r2SCAN meta-GGA predicts that tetragonal Pd6SnBi (space group P4/mmm, tetragonal) has an electron occupation of the 4d subshell per palladium atom of 9.3, a Pd 4d-band center vs. E_F (occupied states) of -3.07 eV, an electron occupation of the 5s subshell per tin atom of 1.4, a Sn 5s-band center vs. E_F (occupied states) of -8.01 eV, an electron occupation of the 5p subshell per tin atom of 2.4 and a Sn 5p-band center vs. E_F (occupied states) of -4.65 eV.
r2SCAN meta-GGA predicts that Ni4Zn3 (space group R-3) (remark: elastically unstable) has an elastic tensor component C11 of 297 GPa, an elastic tensor component C12 of 146 GPa, an elastic tensor component C13 of 91.9 GPa, an elastic tensor component C33 of 347 GPa, an elastic tensor component C44 of 30.0 GPa and an elastic tensor component C14 of -38.1 GPa.
r2SCAN+rVV10 gives Ca2Sn3Bi3 (space group P-62m) a G-modulus of 22.1 GPa, a Young's modulus E of 56.1 GPa, a Poisson's ratio ν of 0.27, a volumetric mass density of 7.38 g/cc, a K of 40.2 GPa and a universal anisotropy factor A_U of 0.22.
r2SCAN+rVV10 shifted to the HSE06 gap gives orthorhombic Cd3PCl3 (space group Pnma, orthorhombic) a photon energy at which the direct absorption coefficient reaches 1 μm⁻¹ of 3.18 eV, a theoretical optical absorption onset relative to E_g of 0.34 eV, a photon energy at which the direct absorption coefficient reaches 10 μm⁻¹ of 4.05 eV, a direct absorption coefficient at 589 nm of 0.00 per μm and an ideal solar cell efficiency for a 0.5 μm thick absorber with direct absorption only of 2.9 %.
r2SCAN meta-GGA gives monoclinic SrMnS2 (space group P21/c, monoclinic) a shortest Mn–S bond length of 2.37 angstrom and a shortest Sr–S bond length of 3.01 angstrom.
r2SCAN meta-GGA gives tetragonal YPd9Ga2 (space group P4/mmm, tetragonal) an average Bader charge of Y of 1.73 e, an average Bader charge of Pd of -0.34 e and an average Bader charge of Ga of 0.68 e.
r2SCAN meta-GGA gives NbRhGa (space group P-6m2) an atomic volume of 15 Å³ per atom.
r2SCAN meta-GGA gives KNpO4 (space group P21/c) an electron occupation of the 3p subshell per potassium atom of 6.0, a normalized first moment of the occupied K 3p projected density of states about the VBM of -11.45 eV, an electron occupation of the 6d subshell per neptunium atom of 1.7, a normalized first moment of the occupied Np 6d projected density of states about the VBM of -3.29 eV, an electron occupation of the 5f subshell per neptunium atom of 3.6 and a normalized first moment of the occupied Np 5f projected density of states about the VBM of -1.93 eV.